DFT results

DD-r2SCAN + one-dimensional multiphonon theory with HSE06 coupling gives the point defect Fe_B in cubic BN (F-43m, cubic) (μ_tot(q = +1) = 0 μB, μ_tot(q = 0) = 1 μB, q = 0 in a metastable atomic configuration) (remark: a lower electronic state was found; other routes probably dominate; such values missed their lab check badly, and real capture can be far faster) a direct multiphonon capture cross-section at 300 K (hole capture at charge 0) of 7.4e-21 cm². r2SCAN+rVV10 gives the removal of one surface atom as WBr5(g) on initially unpassivated tungsten (110) surface with bromine adsorbed to an areal density of 10.6 atoms/nm² (cell area 0.85 nm²) (remark: not checked against measurements; an upper bound) a removal energy (at the easiest site found, with any ligands taken from the surface) of 5.85 eV.